Simulation summary

Q: What does scalar-relativistic r2SCAN give for an isolated pair of neutral Y and Ta atoms (lowest electronic state found, positive if the Ta end is positive)?
A: The dipole moment (1.4 Å apart) is -0.56 D, the dipole moment (1.5 Å apart) is -0.82 D, the dipole moment (1.6 Å apart) is -1.19 D, the dipole moment (1.8 Å apart) is -2.23 D, the dipole moment (2 Å apart) is -3.82 D and the dipole moment (2.2 Å apart) is -3.61 D.